Simulation summary

compound & symmetry & system & theory & remark & result \\
\hline
BiInS$_{2}$ & P2$_{1}$/c, no. 14 & - & HSE06 & - & formation energy -0.39 eV per atom \\
CdZn2O3 & Cmc21 & - & r2SCAN & - & mean surface energy of the equilibrium shape 1.14 J/m²; share of the equilibrium shape on its main form of face 25 %; flatness of the equilibrium shape 1.012; formation energy of a 5 nm particle -1.365 eV per atom \\
Sr2ZnP2 & Cmc21 & - & r2SCAN+rVV10 & - & net magnetic moment 0.00 μB per atom \\
F$_{3}$O$_{2}$Re & Cmce, no. 64 & - & r2SCAN+rVV10 & - & depth of the self-trapped hole's level 2.06 eV; hole self-trapping energy 0.87 eV \\
CuGe$_{2}$LaLi(112) slab & I$\bar{4}$m2, no. 119 & - & r2SCAN & - & adsorption energy of whole NH3 in r2SCAN -0.87 eV \\
Ca3Pt2Ga2 & Pbcm & - & r2SCAN & - & volume 22.3 Å³ per atom \\
O$_{4}$VW & Pbcn, no. 60 & - & r2SCAN+U & - & largest atomic moment 1.55 μB; magnetisation 0.55 T; size of the spin polarisation at Fermi level 100 %; lead of parallel spins over the best other order 8 meV per magnetic atom \\
Ba2ZnTeO6 & Fm-3m & - & r2SCAN & - & volume 13.5 Å³ per atom \\
BaRu2O6 & P-31m & - & r2SCAN & - & shear modulus 38 GPa; Young's modulus 100 GPa \\
MgO$_{3}$Pb(0001) slab & R$\bar{3}$, no. 148 & against: InP & HSE06, as a correction to r2SCAN & about 0.5 eV more on a face of like energy & ionisation energy by HSE06 7.04 eV; electron affinity by HSE06 4.64 eV \\
Ag$_{16}$Cd$_{8}$IrO$_{32}$Si$_{7}$ & P1, no. 1 & - & r2SCAN & - & density 6.70 g/cm³; energy above competing phases 102 meV/atom; cohesive energy 4.23 eV/atom; states at Fermi level 0.07 per eV per atom \\
NiPdSi(20$\bar{2}$1) slab & P$\bar{6}$2m, no. 189 & no spin & r2SCAN & - & work function 4.80 eV \\